DFT results

r²SCAN+rVV10//rev-vdW-DF2 predicts that the reaction MoCl<sub>2</sub>* + H* → MoCl* + HCl* on the Mo(321) surface (remark: this method puts whole depositions too far uphill) has a reaction energy (each species adsorbed separately) of 2.57 eV.

RPBE//rev-vdW-DF2 predicts that the elementary step Rh(CH<sub>2</sub>CHCH)* + * → Rh* + CH<sub>2</sub>CHCH* on Rh(211) (remark: this method puts whole depositions too far uphill) has a reaction energy (each species adsorbed separately) of 0.30 eV.

RPBE//rev-vdW-DF2 predicts that CH3C(N)(O)N* → CH3C(O)N* + N* on Cu(111) (remark: not checked against measurements) has a reaction energy (each species adsorbed separately) of -1.38 eV.

r²SCAN+rVV10 gives the reaction O-H* + HfCl4 → O-HfCl3* + HCl at a full inhibitor layer of (dimethylamino)trimethylsilane (bound by SiMe3(NMe2) + H* → SiC3H9* + C2H7N; 2.7 per nm²) on amorphous WO3 with 4.1 OH per nm² (a model of tungsten's native oxide) (1.46 nm² cell) (remark: not checked against measurements; one patch of a glass that a learned potential made) a reaction energy (from the separated reactants to the separated products) of 1.08 eV.